the CdBr2/In2Se3-tet vdW heterojunction was studied in HSE06 with r2SCAN's spin-orbit shift, where its calculated band gap of In2Se3-tet equals 1.50 eV and its calculated band gap of CdBr2 equals 4.38 eV.
SnO on BiOBr was studied in HSE06 with r2SCAN's spin-orbit shift, where its calculated band gap of BiOBr equals 3.08 eV and its calculated band gap of SnO equals 3.96 eV.
Within HSE06 with r2SCAN's spin-orbit shift, ScOBr on WSTe is found to have a calculated band gap of WSTe of 1.65 eV and a calculated band gap of ScOBr of 4.83 eV.
Within HSE06 with r2SCAN's spin-orbit shift, CH on In2Se3-down is found to have a calculated band gap of In2Se3-down of 1.50 eV and a calculated band gap of CH of 4.32 eV.